La2Pt3NiIn2 (P3m1), (11-20) surface, 11.4 Å film / PET-OMat-S (machine-learned potential) / surface energy: 0.92 J/m2
monoclinic Ag₂GeTe₃ (Cc, no. 9), (010) slab, t_film = 13.3 Å / mBEEF (remark: doubtful: it includes the strain energy of another functional's geometry) / surface energy: 0.27 J/m2